| Formula | Space group | Functional | Energy separation ΔE to the next valence band [eV] |
|---|---|---|---|
| monoclinic KH3P2O6 | P21/c | DFT-r2SCAN | 0.00 |
| Ba2Sr2Sb3 | C2/m | r2SCAN+rVV10 | 0.00 |